Computed values

LaLuO3 with the perovskite structure (epitaxial (001) film, -1% in-plane biaxial strain, P21/m symmetry) was studied in r²SCAN+rVV10 (remark: not checked against measurements), where its mean bond length of La equals 2.480 Å, its shortest bond of La equals 2.357 Å, its effective coordination number of La equals 5.9, its largest displacement of La from its ideal site equals 0.30 Å, its mean bond length of Lu equals 2.179 Å and its shortest bond of Lu equals 2.158 Å.

Within r²SCAN+rVV10, TiO2 (anatase, 8 f.u.) with La on 2 of the Ti sites and 2 Li in interstitial positions (most stable ordering identified (P-1), optimized at zero stress) (remark: not checked against measurements; the anatase cell is partly reconstructed) is found to have a mean bond length of La of 2.453 Å, a shortest bond of La of 2.344 Å, an effective coordination number of La of 6.8, a largest displacement of La from its ideal site of 0.77 Å, a mean bond length of Ti of 1.920 Å and a shortest bond of Ti of 1.819 Å.

an anatase TiO2 supercell of 8 formula units with 1 La substituting for Ti and 1 Cl for O (stress-free Cm structure, most stable atomic arrangement found) was studied in r²SCAN+rVV10 (remark: not checked against measurements; the anatase cell is partly reconstructed), where its mean bond length of La equals 2.406 Å, its effective coordination number of La equals 5.4, its mean bond length of Ti equals 1.903 Å and its effective coordination number of Ti equals 4.8.

LaAlO3 with the perovskite structure (stress-free, space group Imma) was studied in r²SCAN+rVV10 (remark: not checked against measurements; its symmetry isn't settled), where its mean bond length of La equals 2.650 Å, its shortest bond of La equals 2.500 Å, its effective coordination number of La equals 11.4, its largest displacement of La from its ideal site equals 0.00 Å, its mean bond length of Al equals 1.896 Å and its shortest bond of Al equals 1.896 Å.

Ruddlesden-Popper Sr3Ti2O7 with 1 La for Sr and 1 Al for Ti in 2 formula units (lowest arrangement found, stress-free, space group Amm2) was studied in r²SCAN+rVV10 (remark: not checked against measurements), where its mean bond length of La equals 2.594 Å, its shortest bond of La equals 2.385 Å, its effective coordination number of La equals 8.4, its largest displacement of La from its ideal site equals 0.02 Å, its mean bond length of Sr equals 2.679 Å and its shortest bond of Sr equals 2.446 Å.

perovskite SrTiO3 with 2 La for Sr and 2 Sc for Ti in 8 formula units (one quasi-random cell, stress-free, space group Cc) was studied in r²SCAN+rVV10 (remark: not checked against measurements), where its mean bond length of La equals 2.627 Å, its shortest bond of La equals 2.445 Å, its effective coordination number of La equals 9.4, its largest displacement of La from its ideal site equals 0.17 Å, its mean bond length of Sr equals 2.719 Å and its shortest bond of Sr equals 2.467 Å.

Within r²SCAN+rVV10, the ilmenite modification of LaYbO3 (R-3, stress-free) (remark: not checked against measurements; the ilmenite-type cell's phonons weren't tested) is found to have a mean bond length of La of 2.425 Å, an effective coordination number of La of 5.7, a mean bond length of Yb of 2.231 Å and an effective coordination number of Yb of 5.9.

Within r²SCAN+rVV10, LaScO3 with the perovskite structure (epitaxial (001) film, +2% in-plane biaxial strain, P21/m symmetry) (remark: not checked against measurements) is found to have a mean bond length of La of 2.526 Å, a shortest bond of La of 2.386 Å, an effective coordination number of La of 6.4, a largest displacement of La from its ideal site of 0.27 Å, a mean bond length of Sc of 2.116 Å and a shortest bond of Sc of 2.071 Å.

brookite TiO2 with 4 La for Ti and 2 O vacancies in 8 formula units (most stable of the configurations tested, unstressed, P1 space group) was studied in r²SCAN+rVV10 (remark: not checked against measurements; the brookite cell is probably only metastable; the brookite cell is partly reconstructed; the brookite cell's phonons weren't tested), where its mean bond length of La equals 2.431 Å, its effective coordination number of La equals 5.9, its mean bond length of Ti equals 1.864 Å and its effective coordination number of Ti equals 4.5.

a rutile TiO2 supercell (8 formula units) with 2 La and 1 Mo substituting for Ti atoms (most stable of the configurations tested, unstressed, P1 space group) was studied in r²SCAN+rVV10 (remark: not checked against measurements; the rutile cell is partly reconstructed), where its mean bond length of La equals 2.484 Å, its shortest bond of La equals 2.369 Å, its effective coordination number of La equals 6.8, its largest displacement of La from its ideal site equals 0.67 Å, its mean bond length of Ti equals 1.874 Å and its shortest bond of Ti equals 1.727 Å.